| Crystal | Space group | System | Method | Remark | Result |
|---|---|---|---|---|---|
| alpha-cristobalite SiO2 (101) surface carrying 4.9 × 10¹⁴ single silanols/cm² | - | band of the Si-O stretch of OH bonded to Si (mixed with the bend of OH bonded to Si; motion of the slab's own bonds; 8 modes per cell) at the reacting site after the step O-MoOCl3* + H2O → O-MoOCl2(OH)* + HCl (earlier: MoOCl4 binds at O-H and loses Cl as HCl), 1.6 nm² supercell | r²SCAN+rVV10 | such values missed their lab check in r2SCAN+rVV10; the product may have lower forms | intensity-weighted mean harmonic frequency 909 cm-1; harmonic frequency with H replaced by D 894 cm-1 |
| hydroxylated (-111) face of monoclinic-phase HfO2 with singly coordinated OH at 2.3 nm⁻² and bridging OH at 2.3 nm⁻² | - | band of the Mo-C stretch of C bonded to Mo and O (mixed with the skeletal bend at C bonded to Mo and O; the lower in wavenumber of 2 such; one mode per cell) at the reacting site after the step Mo(CO)6 → Mo(CO)5* + CO, 1.3 nm² supercell | DFT-PBEsol | not checked against measurements; the product may have lower forms | infrared intensity I⊥ (per cell, field perpendicular to the surface plane) 1.0 km/mol |
| reaction Rh(EtCp)(cod)* → Rh(cyclo[CCH2CH2CHCHCH2CH2CH])(EtCp)* + H* on Rh(211) precovered with 1.1 (EtCp) per nm² | - | 1.78 nm² cell, cod: 1,5-cyclooctadiene | harmonic transition-state theory on optB88-vdW//rev-vdW-DF2 | the same calculation in rev-vdW-DF2 missed its lab check on clean surfaces' barriers; DFT didn't follow the whole path; may be too fast, as any rise to the separated fragments isn't counted | common logarithm of the reaction probability per surface collision from the gas phase at 300 °C, layer blocking not included 0.0 |
| niobium nitride (NbN) | P-6m2, no. 187 | chlorine trapped by the niobium vacancy, Cl adjacent to 6 N and 8 Nb | PBEsol on rescaled r²SCAN geometries | not checked against measurements; the small cell strains the interstitial, raising its energy | binding energy of interstitial chlorine to the vacancy excluding ZPE (positive for attraction) 5.06 eV; energy released when the vacancy captures an interstitial Cl atom (positive if exothermic, with r²SCAN zero-point correction) 5.09 eV |
| amorphous InGaO_x (In/Ga = 3/1) | - | O atom (bonded to 3 In and 1 Ga; 3.43 Å from the defect) at an O vacancy holding two H (charge 0; as two H on metals; the missing O was bonded to 3 In and 1 Ga; nearest metals Ga at 2.1 Å, In at 2.2 Å, In at 2.2 Å, In at 2.3 Å and In at 3.6 Å) | DFT-r2SCAN | such values missed their lab check; a learned potential made the glass | electric quadrupole coupling constant C_Q of the O-17 nucleus -2.35 MHz; quadrupolar asymmetry 0.82 |
| thermal ALD of NiAl on Al/Ni-terminated NiAl(110) from Ni(iPr-amd)2, then AlI3, then H2 | - | doses: 10 Pa for 2 s then 100 Pa for 10 s then 100 Pa for 10 s, with 5 s purges, iPr-amd: N,N'-diisopropylacetamidinate | a mean-field microkinetic model on RPBE//rev-vdW-DF2 (worse than guessing on published processes) | this model missed its lab check; the precursor already loosens a ligand as it lands; the model has no sink for the precursor's carbon, so any that stays limits growth; no growth of NiAl; that may be false, as this functional puts deposition too far uphill | net areal density of Al atoms added per cycle at 400 °C 0.00 atoms/nm²; net areal density of Ni atoms added per cycle at 400 °C 0.00 atoms/nm² |
| dissociation of adsorbed AlCl3 into adsorbed AlCl2 and Cl on AlCl-precovered Ir(111) (4.8 AlCl per nm²) | - | 1.03 nm² surface supercell | harmonic transition-state theory on rev-vdW-DF2 | this method missed its lab check on clean surfaces' barriers | 300 °C reverse rate constant per site at unit coverages, log10(k/s⁻¹) 10.1; common logarithm of the reaction probability per surface collision from the gas phase at 300 °C, layer blocking not included 0.0 |
| intermetallic RuTi | Pm-3m, no. 221 | cadmium diffusing by the vacancy mechanism, substitutional on the Ti site, paired with a Ti vacancy, chemical potentials limited by the elemental phases or spontaneous vacancy formation, competing compounds neglected | DFT-r2SCAN | this method missed its lab check; may not be converged with the cell's size; an upper bound; diffusion in real samples may be far faster | activation energy of diffusion with equilibrium vacancies, Ru-rich 4.92 eV; activation energy of diffusion with equilibrium vacancies, Ti-rich 6.62 eV |
| (0001)-oriented β-Si3N4 covered by NH2 and NH species at respective areal densities of 6.0 and 6.0 per nm² | - | etch step (*N)2(*NH)SiH + HCl(g) → (*N)2(*NH)SiCl + H2(g) (HCl replacing H), 1.50 nm² supercell | r²SCAN+rVV10 | not checked against measurements; a proton is already shared or passed in the adsorbed state | E_ads of the reactant (negative if bound) -1.14 eV |
| amorphous oxide with a metal composition of In:Ga:Zn = 3:2:1 | - | O atom (bonded to 2 In, 1 Ga and 1 Zn; to 1 In, 1 Ga and 1 Zn without the defect; 3.46 Å from the defect) at an O vacancy holding one H (charge +1; as H on metal; the missing O was bonded to 1 In and 2 Ga; nearest metals Ga at 1.7 Å, Ga at 2.1 Å, In at 2.5 Å, Ga at 3.0 Å and Zn at 3.6 Å) | LAK on r²SCAN geometries | such values missed their lab check; a learned potential made the glass | electric quadrupole coupling constant C_Q of the O-17 nucleus 2.04 MHz |
| hydroxylated α-Al2O3(0001), with 15.3 bridging OH per nm² | - | Ta atom (in Cl3Ta; bonded to 3 Cl, and to 3 O of the surface) of the adsorbed product of the step O-H* + O-TaCl4* → (O)2TaCl3* + HCl (earlier: TaCl5 binds at O-H and loses Cl as HCl), coverage 0.73 per nm² | r²SCAN ΔSCF on r²SCAN+rVV10 geometries | not checked against measurements; the product may have lower forms; less sure for a transition metal in a compound | Ta 4f7/2 binding energy shift relative to Ta bonded to 5 Cl in gas-phase TaCl5 -3.22 eV; Ta 4f7/2 initial-state shift vs. Ta bound to 5 Cl in TaCl5(g) -2.34 eV; final-state contribution to the Ta 4f7/2 core-level shift relative to Ta bonded to 5 Cl in gas-phase TaCl5 -0.88 eV |
| gaseous 1,2,4,5-C6H2F4 | - | name: 1,2,4,5-tetrafluorobenzene | binary-encounter-Bethe (BEB) theory on G0W0 levels//ωB97X-D3(BJ) | not checked against measurements | total electron impact ionisation cross-section at 10 eV 0.0428 Å²; total electron impact ionisation cross-section at 12 eV 0.441 Å²; total electron impact ionisation cross-section at 15 eV 1.22 Å²; total electron impact ionisation cross-section at 20 eV 3.42 Å²; total electron impact ionisation cross-section at 30 eV 8.10 Å²; total electron impact ionisation cross-section at 50 eV 13.0 Å² |
| monoclinic (P21/c) Hf0.5Zr0.5O2 with Ga on 3.12% of the cation sites and P on 3.12% of the cation sites | - | stress-free, one quasi-random Hf15Zr15GaPO64 cell | r²SCAN+rVV10 | not checked against measurements | calculated band gap Eg (counting any defect levels) 4.27 eV |
| amorphous InZnO_x (In/Zn = 1/3) | - | Zn atom (bonded to 5 O; 3.86 Å from the defect) at an O vacancy with one H 2.5 Å away (charge -1; as H on metal; the missing O was bonded to 1 In and 3 Zn; the metals nearest to the vacant site are Zn at 1.5 Å, Zn at 1.7 Å, In at 2.1 Å, Zn at 2.1 Å and Zn at 3.1 Å) | HSE06 on r²SCAN geometries | such values missed their lab check; a learned potential made the glass; it may ionize in a larger cell; metals trap two of the electrons, and in HSE06 such forms are almost never as stable as charge +1; the sign means little, as η is near 1 | ⁶⁷Zn quadrupolar coupling constant C_Q 12.2 MHz |
| intermetallic RuAl | Pm-3m, no. 221 | indium-for-ruthenium substitution (In_Ru) | DFT-r2SCAN | not checked against measurements | solution energy of In relative to bulk In and bulk Ru 0.94 eV |
| intermediate of the gas-phase ligand exchange Ir(Me-amd)(CO)2 + Si2H6 → IrH(CO)2 + CH3NC(CH3)N(CH3)SiH2SiH3 | - | singlet, whose only reacting bonds are the old Ir-N and the new Ir-H; Me-amd: N,N'-dimethylacetamidinate | PW6B95-D3(BJ)//ωB97X-D3(BJ) | not checked against measurements | ΔH_298 with respect to the isolated reactants -57.1 kJ mol⁻¹ |
| product complex of the gas-phase protolysis Sc(MeCp)3 + CH3OH → Sc(CH3O)(MeCp)2 + MeCpH | - | singlet; MeCpH: 1-methylcyclopentadiene | ωB97M-V//ωB97X-D3(BJ) | not checked against measurements | ΔH_298 with respect to the isolated reactants -94.8 kJ mol⁻¹ |
| tetragonal PbTiO3 | P4mm, no. 99 | carbon-for-oxygen substitution (C_O), Wyckoff position 2c, coordinated by 2 Ti at an average distance of 1.97 Å | DFT-HSE06 | - | maximum stable charge state 6 e |
| a 4-atom Pd cluster on bare Si(100), with buckled dimers (p(2×2)) | - | unreacted with the surface | rev-vdW-DF2 | the same calculation in r2SCAN+rVV10 missed its lab check; an atom lies within the surface; rests on an intact structure that is metastable against reacting with the surface; the flat form isn't level | energy change on going from the flat-lying to the heaped or upright form 0.65 eV |
| cuprite (Cu2O) | - | zinc-for-copper substitution complexed with a zinc-for-copper substitution (Zn_Cu–Zn_Cu), ground-state structure at each charge state q | DD-r²SCAN | the supercell may bias an open shell's anisotropy; not checked against measurements | min. slope of formation energy vs. (001) biaxial tensile strain across orientational variants of the defect, q = +1, EF = VBM -31 meV/%; maximum dE_f/dε over defect orientations for biaxial tensile strain in the (001) plane, q = +1, EF at the VBM 13 meV/%; rate of change of the formation energy with uniaxial-stress tensile strain along [110], q = +1, Fermi energy at the valence band edge, lowest value over orientations -15 meV/%; maximum strain derivative of the defect formation energy over orientations, uniaxial tension along [110], charge state +1, Fermi level at the VBM 4 meV/% |
| ligand exchange [RuO(OH)4] + C6H8O7 → [RuO2(C6H6O7)(H2O)] + 2 H2O in water | - | ligand, in any protonation state: citrate | PBE0-D3(BJ)/SMD//B3LYP-D4 with 12 explicit outer waters | not checked against measurements, and ωB97M-V/SMD's mean absolute error on binding constants is 2.5 log units; a structure keeps a stray imaginary mode | decadic logarithm of Keq at 25 °C 8.7 |
| the reaction SiHCl3* → SiHCl2* + Cl* on Si-terminated MnP-type RhSi(011) (axes b < a < c) precovered with 12.6 Si per nm² | - | 1.58 nm² cell | harmonic transition-state theory on rev-vdW-DF2 | this method missed its lab check on clean surfaces' barriers; the surface itself rearranges; the search may have missed a lower arrangement of the layer; the saddle is mainly another motion than the bond's breaking | 300 °C reverse rate constant per site at unit coverages, log10(k/s⁻¹) 1.6 |
| (001)-oriented polar orthorhombic Hf0.5Zr0.5O2 (space group Pca2_1) between short-circuited nitrogen-terminated TiN(111) electrodes | - | 4 cation planes thick, ordered alloy, rock-salt TiN strained to fit the film, abrupt single-domain model, polarization counted from cubic fluorite, polarity named as it started, at the interface that the polarization points away from | r²SCAN+rVV10 | not checked against measurements; the film didn't stay uniform, so its phase and any polarization are only the starting ones; an electrode reconstructed; the film reconstructed here | number of contacts per unit area between film O and electrode Ti atoms 8.8 per nm²; shortest distance from a film oxygen atom to an electrode titanium atom 1.88 Å; mean contact distance between the film's oxygen and the electrode's titanium atoms 2.01 Å; number of contacts per unit area between film Hf and electrode Ti atoms 5.0 per nm²; shortest distance from a film hafnium atom to an electrode titanium atom 3.08 Å; mean contact distance between the film's hafnium and the electrode's titanium atoms 3.50 Å |
| clean Ru(0001) | - | band of the up-and-down vibration of H bonded to three Ru (mixed with the in-plane vibration of H bonded to three Ru; 3 modes per cell) at the reacting site after the step SiH3* → SiH2* + H* (earlier: SiH4 dissociates at its bond to H), 1.0 nm² supercell | r²SCAN+rVV10 | such values missed their lab check in r2SCAN+rVV10; other bonds also changed, which the equation doesn't show; the product may have lower forms | intensity-weighted mean harmonic frequency 1300 cm-1; harmonic frequency with H replaced by D 922 cm-1 |
| the reaction Cu(hfac)(cod)* → Cu(cyclo[CCH2CH2CHCHCH2CH2CH])(hfac)* + H* on Al-terminated θ-CuAl2(001) precovered with 21.9 Cu per nm² | - | 1.83 nm² cell, cod: 1,5-cyclooctadiene, hfac: hexafluoroacetylacetonate | RPBE//rev-vdW-DF2 | the surface itself rearranges; the layer rearranges into a lower form than its reference; an adsorbed state may be short-lived; it may split as it lands; counts from the reactant's rearranged layer; the layer is metastable; the reactant is unbound in this method, so this means little | ETS − EIS, with the adsorbed reactant as initial state 1.03 eV |
| polar orthorhombic (Pca21) HfO2 with Y on 3.12% of the cation sites and V on 3.12% of the cation sites | - | stress-free, one quasi-random Hf30YVO64 cell | DFT (LDA) | not checked against measurements | BH 173 GPa; G_VRH 105 GPa |
| clean Ta(110) | - | surface Ta atom (bonded to 10 Ta, and to 2 Cl and Si of the adsorbate; 0.2 Å above the adsorbate-free surface's top heavy atom; one of 3 alike) beside reacted Si2Cl6 (split into ClSi (on Ta), 5 × Cl (on Ta) and Si (on Ta)), at a coverage of 0.81/nm² | RPBE ΔSCF on r²SCAN+rVV10 geometries | its lab check passed, but had no case like this; other products may be lower | Ta 4f7/2 core-level binding energy relative to EF (calibrated against one experimental peak) 22.38 eV; Ta 4f7/2 binding energy shift relative to the substrate peak 0.81 eV |
| amorphous InGaZnO4 with a low mass density of 5.24 g cm⁻³ | - | O atom (bonded to 4 In; 2.84 Å from the defect) at an O vacancy with one H 2.5 Å away (charge -1; as H on metal; the missing O was bonded to 1 In and 2 Zn; the metals nearest to the vacant site are Zn at 1.2 Å, In at 1.9 Å, Zn at 2.8 Å, Ga at 3.1 Å and Ga at 3.4 Å) | LAK on r²SCAN geometries | such values missed their lab check; a learned potential made the glass; metals trap two of the electrons, and in HSE06 such forms are almost never as stable as charge +1 | electric quadrupole coupling constant C_Q of the O-17 nucleus 2.22 MHz |
| short-circuited capacitor of tetragonal P4mm PbZr0.5Ti0.5O3(001) with TiC(001) electrodes | - | 17 cation planes thick, ending in PbO, ordered alloy, rock-salt TiC strained to fit the film, abrupt single-domain model | r²SCAN+rVV10 | the same calculation in HSE06 missed its lab check; the electrode is strained by up to 7.7%; a band edge is near the Fermi level in r2SCAN+rVV10, so carriers may spill into the film | Schottky barrier for electrons ΦBn (P away from the contact) 1.47 eV; n-type SBH (polarization into the interface) 0.06 eV; Schottky barrier for holes ΦBp (P away from the contact) 1.36 eV; depth of the valence-band maximum below the electrode Fermi level (P toward the interface) 2.77 eV |
| magnesium zinc selenide (MgZn7Se8) | F-43m, no. 216 | nickel-for-zinc substitution (Ni_Zn), ordered alloy, Wyckoff 24g, coordinated by 4 Se at an average 2.46 Å, chemical potentials set to the elemental phases (all Δμ = 0) | rev-vdW-DF2 with HSE06 band edges | not checked against measurements | midgap formation energy 1.85 eV; q minimizing the formation energy E_f(q) at EF = Eg/2 above the VBM 0.00 e |
| hydrogenated amorphous silicon carbide (SiC:H) with 42% H (modelled as Si40C44H60) | - | one CO molecule, at one cell's bottleneck, in a ring of 9 Si and 9 C atoms, centred 1.61 Å from the nearest atom of the undisturbed glass, closest contact C to H 1.85 Å | PBE0-D3(BJ) on r²SCAN+rVV10 geometries | not checked against measurements; the glass is a bond-switching model; for the intact gas, which may also react with the glass | activation energy for permeation, from the gas phase to the top of the easiest path through the glass 1.65 eV; diffusion barrier (highest point on the lowest-barrier path through the glass, relative to the lowest-energy site) 2.02 eV |
| Ge(100)-(2×1) passivated with one Cl per dimer atom, in which 1.6 Cl/nm² have been swapped for F | - | removal of one surface atom as GeF(g), surface unit cell of 1.28 nm² | HSE06//r²SCAN+rVV10 | not checked against measurements; an upper bound | removal energy at the easiest site found, with any ligands taken from the surface 4.38 eV |